SCAN gives Au2Pb2BiSb [P-4m2] (remark: doubtful: it includes the strain energy of another functional's geometry) an E_mix (ref. AuPbSb and AuPbBi, both F4̄3m) of -2.180 meV per atom.

PBEsol gives monoclinic Ga₂Al₂P₃Sb [C2] (at 1.5 GPa) a lowest Γ-point phonon frequency excluding acoustic modes (imaginary reported as negative) of 84.44 cm⁻¹.

PET-MAD-S 1.6+D3(BJ) (machine-learned potential) predicts that monoclinic AlNbO4 [C2/m] (-2% biaxial strain in the (001) plane) has a mean atomic volume of 11 Å^3/atom.

PBEsol predicts that monoclinic BaSrLa₂Au₄Sn₄ [C2/m] has a ρ of 9.004 g cm⁻³, an average nearest-neighbor distance of 2.956 Å, a lattice parameter a of 18.38 Å, a length of lattice vector b of 4.792 Å, a lattice constant c of 8.243 Å and a β (conventional cell) of 116.2 deg.

r²SCAN gives trigonal SnGe₅Se₅Te [P3m1] (at 1.5 GPa) a calculated band gap of 0.4 eV.

PET-OMat-S (machine-learned potential) gives rhombohedral In₅N₂PAs₂ [R3m] (remark: without LO-TO splitting) a top zone-centre optical mode of 490 cm⁻¹.

mBJ predicts that tetragonal CuZnHgBS₄ [I4̄] has a calculated band gap of 1.2 eV.

r²SCAN predicts that CsKRb2Li4Te4 [I4mm] (+0.75% biaxial strain in the (001) plane) has a mean atomic volume of 33 Å^3/atom.

HSE06 gives CaHfGa [P4/nmm] a calculated band gap of 0.0 eV.

r²SCAN gives tetragonal GaAl₆BN₈ [P4̄m2] (under biaxial strain of +1% in the (001) plane) a lowest Γ-point phonon frequency excluding acoustic modes (imaginary reported as negative) of 213.6 cm⁻¹, a directionally averaged lattice thermal conductivity κL at 300 K of 57.94 W m-1 K-1, a lattice thermal conductivity perpendicular to the c axis at 300 K of 59.01 W m-1 K-1, a κL along the c axis at 300 K of 55.80 W m-1 K-1 and a Tr(κL)/3 at 300 K with zero isotopic mass variance of 59.29 W m-1 K-1.

DD-PBE0 predicts that monoclinic BiSeBr [P2₁/m] has a calculated band gap of 1.9 eV. Measurements on BiSeBr (Pnma) find an optical gap of 1.5 eV (light polarised E parallel to c).

PBEsol predicts that rhombohedral In₂Al₃As₃P₂ [R3m] (under biaxial strain of +1% in the (0001) plane) has a lowest Γ-point phonon frequency excluding acoustic modes (imaginary reported as negative) of 40.95 cm⁻¹.

TASK gives trigonal CsRbZn₂Sb₂ [P3̄m1] (cell parameters taken from CsRbZn₂As₂) a calculated band gap of 1.0 eV.

TM predicts that trigonal CoIr₂Si₆ [P3̄m1] has a ΔEf of -0.5 eV atom⁻¹.

r²SCAN gives Na2Hf2O5 [C2/m] (+0.75% uniaxial strain along [100]) a mean atomic volume of 17 Å^3/atom.

PBEsol+DMFT gives rhombohedral CoSnO₃ [R3̄] a largest screened d-shell local moment in the paramagnetic phase of 2.888 μB and a maximum equal-time d-shell moment of 2.909 μB.

PBEsol predicts that rhombohedral CsTlO₂ [R3̄m] (under biaxial strain of -2.25% in the (0001) plane) has a mean atomic volume of 17 Å^3/atom.

HSE06 predicts that trigonal ordered GaP₀.₇₅Sb₀.₂₅ [P3m1] has a calculated band gap of 0.3 eV.

GAM gives Rb2Zn2OSeS [Cm] a ⟨ε∞⟩ of 4.281 and a directionally averaged long-wavelength refractive index of 2.069.

PBEsol on HSE06 bands + spin-orbit coupling predicts that TiSiC2 [P-4m2] has a p-type carrier mobility at 300 K (orientational average) of 196.2 cm² V⁻¹ s⁻¹ and a hole mobility in the ab plane at 300 K of 119.9 cm² V⁻¹ s⁻¹.

r²SCAN predicts that tetragonal Rb₂AuH₅ [I4mm] (under biaxial strain of +3.6% in the (001) plane) has a ΔE vs. the undeformed cell of 3.348 meV per atom and a half-trace of the in-plane stress tensor (compression negative) of 0.733 GPa.

HSE06 predicts that cubic NaLi₂Sb [Fm3̄m] has a lowest Γ-point phonon frequency excluding acoustic modes (imaginary reported as negative) of 141.2 cm⁻¹.

PET-MAD-S 1.6 (machine-learned potential) predicts that monoclinic BaSr₃AsSbBr₂ [Pm] has a ΔEf of -1.9 eV atom⁻¹.

optB88-vdW gives monoclinic ordered Zr₀.₅Ti₀.₅Te₂ [P2/m] (-2% strain applied along the [001] axis) a calculated band gap of 0.0 eV.